Q: What does PET-MAD-S 1.6 (machine-learned potential) give for PbNbF6 in Fm-3m, no. 225?
A: The energy of formation is -2.9 eV/atom.

Q: What does r2SCAN give for a neutral Ag vacancy in Cs2AgF5 in P4/mmm (32-atom cell)?
A: The largest spin moment on one atom is 0.403 μB.

Task: estimate the HISS result for a neutral N interstitial (N_i) in Ac2NOCl in P3m1, no. 156 (30-atom supercell).
Answer: calculated gap between filled and empty levels 1.942 eV, net spin moment of the cell 1 μB and largest spin moment on one atom 0.259 μB

Q: What does r2SCAN give for Hf2ScPt2Ag3 in Amm2, no. 38?
A: The energy of formation is -0.6 eV/atom.

Q: What does PBEsol give for a (110) slab of Ru4AuAl5 in P4/mmm, no. 123 (film thickness 8.6 Å)?
A: The surface energy is 2.1 J/m2.

Task: estimate the LDA result for an ultrathin sheet of Hf4ZrSe10 in C2/m, no. 12 (1L).
Answer: ionization energy 5.7 eV

Task: estimate the HSE06 result for In2SnBr2I2 in C2/m, no. 12.
Answer: energy of formation -0.7 eV/atom

Task: estimate the HSE06 result for a neutral Mg vacancy (13-fold site) in Mg6In2Ga in P-62m (27-atom cell).
Answer: density of states within about 0.4 eV of the Fermi level 0.287 states/eV per atom